## 12H-cadmium diiodide [P-3m1], two-dimensional (2D) nanosheet, 3-layer slab
vdW-DF-cx results
electron affinity: 4.10 eV

## ScPt5Zn4 [P4/mmm], (101) surface, 11.4 Å film
r2SCAN+D3(BJ)+SOC results
density of states within about 0.2 eV of the Fermi level: 0.292 states/eV per atom

## Al3 Cu4 W1 [P4/mmm]
r2SCAN results
volume: 12.9 Å³ per atom

## Sb2 Sc3 Te1, (010) slab, ~12 Å slab cut parallel to {110} of the cubic parent structure, with As occupying the outermost Sb sites
PBEsol results
mean distance to the nearest neighbour: 2.777 Å
height between the outermost atoms: 10.18 Å
distance from a replaced site to the nearest atom of the rest of the film: 2.688 Å

## Mn4 Nb1 Zr1 [F-43m], substitutional chromium impurity at the niobium site, substituted fraction x = 1/4
PBEsol results
lattice constant a: 6.800 Å
mean distance from the doped site to its 16 nearest neighbours: 2.821 Å
change in volume per atom: -1.603 %

## half-Heusler YbPtSb, (110) facet, 9.2 Å thick film
r2SCAN results
remark: doubtful
surface energy: 1.00 J/m²

## Ge3 Ti2 Zn1 [Amm2], (010) facet, 9.1 Å thick film
LDA results
work function: 4.63 eV

## beryllium diphosphide (BeP2) [P2_1/c], (001) facet, 10.3 Å thick film
r2SCAN results
ionization energy: 5.35 eV

## Al2 Cs2 P2 S1 [C2/m], (010) facet, 4.0 Å thick film
HSE06 results
calculated smallest direct gap: 2.356 eV

## Mo3 Se6 Te2 W1 [Imm2], neutral tungsten-on-selenium antisite defect (site 1 of 3), 24-atom host supercell
PBE0 results
remark: doubtful: the run may have ended in a false, metastable or unconverged electronic or spin state
calculated widest gap near the Fermi level: 0.246 eV
calculated gap between filled and empty levels: 0.000 eV

## Ni6 Sc2 Si1, (0001) slab, about 11 Å thick, orientation given in the ordered crystal's axes, with iron in place of the outermost nickel
HISS results
remark: doubtful
work function: 4.58 eV

## Bi2 S1 Sc2 Sr2 [I4/mmm]
r2SCAN results
formation energy: -1.29 eV per atom